{"formula": "bare cubic TaN(100)", "case": "recoil ejection of N from the surface, θ = 25° from the outward normal, φ random over open azimuths, highest atom N with 5 N-Ta surface bonds, E_R = 10.02 eV, 0.77 nm² cell, T = 0 K, one trajectory", "xc": "r2SCAN molecular dynamics", "maximum restoring force on the N atom [eV/Å]": 4.85, "outward normal displacement of N at peak force [Å]": 1.44, "trajectory angle to the surface normal upon detachment of the nitrogen [°]": 70, "parallel kinetic energy E_∥ of N on clearing the surface [eV]": 1.76, "slab kinetic energy at the moment of N escape [eV]": 0.31, "max. displacement in the slab as the N gets clear [Å]": 0.30}